Computed values

Task: estimate the PET-OMat-S (machine-learned potential) result for Ir4Ga3Si (space group P4/mmm).
Answer: heat of formation -0.4 eV/atom

Task: estimate the r2SCAN meta-GGA result for Be5Cd2Te7 (space group No. 160).
Answer: heat of formation -0.4 eV/atom

Task: estimate the GGA-PBEsol result for AgCu2Sr2 (space group No. 71).
Answer: heat of formation -0.1 eV/atom

Task: estimate the GGA-PBEsol result for ZnIrF6 (space group R-3).
Answer: heat of formation -1.8 eV/atom

Q: What does r2SCAN meta-GGA give for Ba2F2ClBr (space group No. 99)?
A: The heat of formation is -3.6 eV/atom.

Task: estimate the PET-OMat-S (machine-learned potential) result for Be2Ge2PBi2As (space group P1).
Answer: heat of formation 0.0 eV/atom

Q: What does r2SCAN+SOC give for InCu2AgSe4 (space group No. 121) (remark: doubtful: it includes the strain energy of another functional's geometry)?
A: The heat of formation is -0.3 eV/atom.

Q: What does r2SCAN meta-GGA give for CaOCl (space group C2/m)?
A: The heat of formation is -2.4 eV/atom.

Q: What does r2SCAN+SOC give for Bi3GaSeTe5 (space group No. 6) (remark: doubtful: it includes the strain energy of another functional's geometry)?
A: The heat of formation is -0.2 eV/atom.

Q: What does HSE06 hybrid DFT give for NbCuAuAgTe4 (space group No. 16)?
A: The heat of formation is -0.4 eV/atom.

Task: estimate the HSE06 hybrid DFT result for Mo3CrW2 (space group No. 38) (remark: doubtful: the reference from which the result counts may be unsound).
Answer: heat of formation 0.2 eV/atom

Q: What does DFT-LDA give for Mg2Sr2SiGe (space group No. 99)?
A: The heat of formation is -0.6 eV/atom.